Calculated properties

- monoclinic PbGeIn₂F₁₀ in C2: DFT (PBEsol) density 4.899 g/cm³, mean distance to the nearest neighbour 2.061 Å, lattice constant a 9.062 Å, lattice constant b 7.010 Å, lattice constant c 8.079 Å, β of the conventional cell 112.5 °
- rhombohedral Co₂Al₂Cu in R3m: DFT (PBEsol) density 6.537 g/cm³, mean distance to the nearest neighbour 2.462 Å, lattice constant a 2.647 Å, lattice constant c 29.56 Å, mean distance from the Al site to its 12 nearest neighbours 2.568 Å
- CrFe5Pd2 in I4/mmm: DFT (PBEsol) (remark: doubtful) density 9.548 g/cm³, mean distance to the nearest neighbour 2.484 Å, lattice constant a 3.644 Å, lattice constant c 14.25 Å, mean distance from the Pd site to its 12 nearest neighbours 2.624 Å
- monoclinic HBr₃ in P2₁/m: rev-vdW-DF2 density 3.580 g/cm³, mean distance to the nearest neighbour 1.904 Å, lattice constant a 5.224 Å, lattice constant b 4.016 Å, lattice constant c 10.93 Å, β of the conventional cell 103.0 °
- hexagonal CeZnCd in P6̄2m: DFT (PBEsol) density 8.073 g/cm³, mean distance to the nearest neighbour 2.858 Å, lattice constant a 7.086 Å, lattice constant c 4.511 Å, mean distance from the Zn site to its 9 nearest neighbours 2.949 Å
- orthorhombic PdMn₂B in Cmcm: DFT (PBEsol) (remark: not the ground state) density 9.104 g/cm³, mean distance to the nearest neighbour 2.152 Å, lattice constant a 3.108 Å, lattice constant b 8.101 Å, lattice constant c 6.581 Å, mean distance from the Mn site to its 2 nearest neighbours 2.105 Å
- orthorhombic HfFe₂Sn₃ in Cmmm: r2SCAN meta-GGA density 9.196 g/cm³, mean distance to the nearest neighbour 2.684 Å, lattice constant a 5.820 Å, lattice constant b 8.976 Å, lattice constant c 4.468 Å, mean distance from the Hf site to its 10 nearest neighbours 2.801 Å
- Ca4ZnCu5Sn2 in Amm2: r2SCAN meta-GGA density 5.574 g/cm³, mean distance to the nearest neighbour 2.784 Å, lattice constant a 8.815 Å, lattice constant b 5.539 Å, lattice constant c 9.529 Å, mean distance from the Sn site to its 6 nearest neighbours 2.773 Å